Compound  Theory  Remark  Result
O2 on Cu(1 ML)/Co(0001) with 1/4 ML O*  PET-MAD (a learned potential)  -  O2 dissociation barrier 0.00 eV; O2 dissociative adsorption energy -1.44 eV
O2 on a monolayer of Pt on Ir(111), with oxygen at 1/4 ML  r²SCAN (our DFT code)  -  O2 dissociation barrier 0.63 eV; O2 dissociative adsorption energy -0.213 eV; work function before O2 arrives 6.06 eV
O2 interacting with the Ir(111) slab carrying 1/2 ML of chemisorbed oxygen  the mean of r²SCAN and BEEF-vdW  -  O2 dissociation barrier 0.48 eV; O2 dissociative adsorption energy -1.17 eV
O2 on the zirconium (0001) surface at an oxygen coverage of 3/8 monolayer (oxygen placed away from the pair)  the mean of r²SCAN and BEEF-vdW  -  O2 dissociation barrier 0.00 eV; O2 dissociative adsorption energy -11.4 eV; work function before O2 arrives 4.13 eV
O2 interacting with the Pb(111) slab carrying 3/4 ML of chemisorbed oxygen  PET-MAD (a learned potential)  -  O2 dissociation barrier 0.00 eV; O2 dissociative adsorption energy -5.74 eV
O2 on Ir(111) covered by a single atomic layer of Rh (no coadsorbates)  the mean of r²SCAN and BEEF-vdW  -  O2 dissociation barrier 0.00 eV; O2 dissociative adsorption energy -3.82 eV; work function before O2 arrives 5.17 eV
O2 on the bare Au(111) surface strained by +2%  BEEF-vdW (Quantum ESPRESSO)  -  O2 dissociation barrier 1.2 eV; O2 dissociative adsorption energy -0.364 eV; work function before O2 arrives 5.45 eV
O2 on Nb(110), with oxygen at 3/4 ML  PET-MAD (a learned potential)  -  O2 dissociation barrier 0.00 eV; O2 dissociative adsorption energy -10.1 eV
O2 on Os(0001) at -4% strain, with oxygen at 3/4 ML  BEEF-vdW (VASP)  -  O2 dissociation barrier 1.4 eV; O2 dissociative adsorption energy -0.998 eV; work function before O2 arrives 6.42 eV
O2 on a Cd monolayer on W(110) with 3/8 ML of preadsorbed O next to the pair  PET-MAD (a learned potential)  -  O2 dissociation barrier 0.00 eV; O2 dissociative adsorption energy -4.28 eV
O2 on the platinum (111) surface at an oxygen coverage of 3/8 monolayer (oxygen placed away from the pair)  HSE06 (VASP)  -  O2 dissociation barrier 1.2 eV; O2 dissociative adsorption energy -0.183 eV; work function before O2 arrives 6.25 eV
O2 on Al(1 ML)/Os(0001) with 3/4 ML O*  PET-MAD (a learned potential)  -  O2 dissociation barrier 0.00 eV; O2 dissociative adsorption energy -12.4 eV
O2 on a one-atom-thick V overlayer on Ru(0001) in the presence of 1/4 ML of O adatoms  PET-MAD (a learned potential)  -  O2 dissociation barrier 0.00 eV; O2 dissociative adsorption energy -11.8 eV
O2 on a Re monolayer on Os(0001) under -0.8% strain with 3/4 ML of preadsorbed O  the mean of r²SCAN and BEEF-vdW  a saddle wasn't confirmed  O2 dissociation barrier 0.22 eV; O2 dissociative adsorption energy -5.83 eV; work function before O2 arrives 6.36 eV
O2 on a monolayer of Zn on Os(0001) at -4.5% strain, bare  PET-MAD (a learned potential)  -  O2 dissociation barrier 0.00 eV; O2 dissociative adsorption energy -5.75 eV
O2 on an Os monolayer on Ni(111) under +7% strain with 3/4 ML of preadsorbed O  the mean of r²SCAN and BEEF-vdW  -  O2 dissociation barrier 0.95 eV; O2 dissociative adsorption energy -2.16 eV